Computed values

Calculations on the Ru_Ge defect (site 3 of 3) in CaGe2O5 [P-1, no. 2] (site fraction 1/8) with r²SCAN (remark: doubtful) yield a calculated largest spacing between adjacent energy levels near the Fermi level of 1.480 eV.
Calculations on the neutral Ta_Nb defect in TaNbO5 [C2, no. 5] (28-site supercell) with evGW0@r2SCAN yield a calculated largest spacing between adjacent energy levels near the Fermi level of 4.477 eV and a calculated HOMO-LUMO gap of 4.477 eV.